Crystal; Case; Theory; Remark; Ru 3d5/2 BE (vs. E_F, one-point calibration to experiment) [eV]; ΔBE(Ru 3d5/2) vs. the substrate peak [eV]
Ru(0001)-(1×1)-H with H in all fcc hollows; "surface Ru atom (bonded to 2 H and 9 Ru; level with the adsorbate-free surface's top heavy atom; one of 3 alike) beside reacted Ta(NtBu)(NEt2)3 (turned into C16H40N4Ta (with H from the slab, with no bond to the surface)), at a coverage of 0.63/nm²"; RPBE ΔSCF on r2SCAN+rVV10 geometries; "its lab check passed, but had no case like this; other products may be lower"; 279.72; -0.27